1. luzonite-type InGa3P4, Ga vacancy defect, in the growth limit that most favours this defect: r2SCAN with HSE06 band edges (remark: further charges may be stable) formation energy in the -3 charge state with the Fermi level at the valence band maximum 6.19 eV
2. Bi3O2S3 (space group No. 139), self-localized electron: r2SCAN+rVV10 (remark: no self-trapped carrier was found) E_ST 0.00 eV
3. zincblende ZnSe, Se vacancy defect, in the growth limit that most favours this defect: r2SCAN with HSE06 band edges (remark: further charges may be stable) formation energy for E_F in the middle of the band gap 1.95 eV
4. Mg3PdGa3 (space group No. 12), (100)-oriented surface, top layer Mg, then Ga: DFT-r2SCAN direction-averaged surface stress (tensile positive) 1.6 N/m
5. BaAg2SnSeS3 (space group No. 1), F on the Se site: r2SCAN+rVV10 with HSE06 band edges charge-state transition level (1+/1−) referenced to the VBM 0.30 eV, charge-state transition level (1+/1−) under the CBM 0.91 eV
6. CdTe1−xSx (x = 0.371) (space group No. 216), substitutionally disordered alloy: DFT-HSE06 calculated energy band gap 1.5 eV
7. 4H-SiC, complex of a C interstitial and Sc on the Si site: DFT-HSE06 charge-state transition level (1+/0) referenced to the VBM 1.58 eV, charge-state transition level (1+/0) under the CBM 1.56 eV, charge-state transition level (0/1−) referenced to the VBM 2.04 eV, charge-state transition level (0/1−) under the CBM 1.10 eV, charge-state transition level (1−/2−) referenced to the VBM 2.68 eV, charge-state transition level (1−/2−) under the CBM 0.46 eV
8. BaGa2Se4 (space group No. 66), K on the Ba site: DD-RSH-CAM (remark: further charges may be stable) charge-state transition level (1+/1−) referenced to the VBM 0.43 eV, charge-state transition level (1+/1−) under the CBM 3.01 eV